r²SCAN run on WReBe3Si in P63mc, (21-30) surface finished: surface energy = 2.28 J/m²
r²SCAN run on Ta2AlB2(001) surface in Pmmn finished: surface energy = 1.65 J/m²
r2SCAN+rVV10 run on La4Ir9Si2(01-13) surface in P-3m1 finished: surface energy = 2.09 J/m²
r2SCAN+U run on VSiO3(0001) surface in R-3 finished: surface energy = 1.35 J/m²
r2SCAN+rVV10 run on CsScSeS(10-17) surface in R3m finished: surface energy = 0.46 J/m²
r²SCAN run on TaW4(105) surface in I4/mmm finished: surface energy = 3.42 J/m²
r2SCAN+rVV10 run on LiCu2SbS4(102) surface in I-42m finished: surface energy = 0.58 J/m²
r2SCAN+rVV10 run on Cs6NaPb5Br18(11-1) surface in P-1 finished: surface energy = 0.25 J/m²
r²SCAN run on kyanite-type Al2GeO5(010) surface finished: surface energy = 1.20 J/m²
r²SCAN run on CaSc2Hf2N5(101) surface in C2/m finished: surface energy = 1.30 J/m²
r²SCAN run on Zn4PSeSCl in Pc, (010) surface finished: surface energy = 0.37 J/m²
r²SCAN run on BiSbO3(001) surface in Pna21 (remark: may be polar) finished: surface energy = 0.30 J/m²
r2SCAN+rVV10 run on YVO4 in I41/amd, (100) surface finished: surface energy = 0.79 J/m²
r²SCAN run on Ca3HfSnO7(001) surface in Cc finished: surface energy = 1.38 J/m²
GGA-PBEsol run on Sm4Re3Al5(310) surface in C2221 finished: surface energy = 1.56 J/m²
r2SCAN+rVV10 run on AgHIF in Cmc21, (110) surface finished: surface energy = 0.23 J/m²